| Formula | Symmetry | Functional | Result |
|---|---|---|---|
| YbPdF6 | R-3 | r2SCAN | mean Bader basin volume (Yb) 12.5 Å³; mean Bader basin volume (Pd) 12.0 Å³; mean Bader basin volume (F) 15.5 Å³ |
| C9H13ClO4 | P21 | r2SCAN+rVV10 | mean Bader basin volume (C) 8.1 Å³; mean Bader basin volume (H) 5.7 Å³; mean Bader basin volume (O) 16.1 Å³; mean Bader basin volume (Cl) 31.6 Å³ |
| orthorhombic Pd4AgB | Immm | r2SCAN | mean Bader basin volume (Pd) 15.8 Å³; mean Bader basin volume (Ag) 15.9 Å³; mean Bader basin volume (B) 6.0 Å³ |
| Hf2CuGa3 | R-3m | r2SCAN | mean Bader basin volume (Hf) 16.1 Å³; mean Bader basin volume (Cu) 14.6 Å³; mean Bader basin volume (Ga) 16.4 Å³ |
| cubic LiAg2Al | Fm-3m | r2SCAN | mean Bader basin volume (Li) 3.3 Å³; mean Bader basin volume (Ag) 23.6 Å³; mean Bader basin volume (Al) 11.7 Å³ |
| tetragonal LaPd2SiP | I4mm | r2SCAN | mean Bader basin volume (La) 20.2 Å³; mean Bader basin volume (Pd) 18.1 Å³; mean Bader basin volume (Si) 13.6 Å³; mean Bader basin volume (P) 19.6 Å³ |
| tetragonal CeRuSi3 | I4mm | r2SCAN | mean Bader basin volume (Ce) 19.4 Å³; mean Bader basin volume (Ru) 20.9 Å³; mean Bader basin volume (Si) 15.7 Å³ |
| triclinic FeW3(PO4)6 | P1 | r2SCAN+U | mean Bader basin volume (Fe) 7.3 Å³; mean Bader basin volume (W) 9.6 Å³; mean Bader basin volume (P) 2.8 Å³; mean Bader basin volume (O) 16.1 Å³ |
| Ca3Mg2In2 | Immm | r2SCAN | mean Bader basin volume (Ca) 17.1 Å³; mean Bader basin volume (Mg) 18.4 Å³; mean Bader basin volume (In) 54.5 Å³ |
| orthorhombic YMg4Rh | Pmma | r2SCAN | mean Bader basin volume (Y) 21.6 Å³; mean Bader basin volume (Mg) 14.2 Å³; mean Bader basin volume (Rh) 53.9 Å³ |
| rhombohedral ZrTi2Ni9 | R-3m | r2SCAN | mean Bader basin volume (Zr) 11.7 Å³; mean Bader basin volume (Ti) 9.1 Å³; mean Bader basin volume (Ni) 12.5 Å³ |
| MoPt12Zn3 | P4/mmm | r2SCAN | mean Bader basin volume (Mo) 11.9 Å³; mean Bader basin volume (Pt) 16.4 Å³; mean Bader basin volume (Zn) 9.9 Å³ |